Computed values

Q: What does HSE06 give for PdAuIn2 (Immm, #71)?
A: The calculated band gap is 0.00 eV.

Q: What does PBEsol give for GaAl2BAs4 (R3m, #160)?
A: The calculated band gap is 0.19 eV.

Task: estimate the r²SCAN result for TaFeNiAl (F-43m).
Answer: calculated band gap 0.00 eV

Q: What does HSE06 give for La4SnP (P4/mmm, #123)?
A: The calculated band gap is 0.00 eV.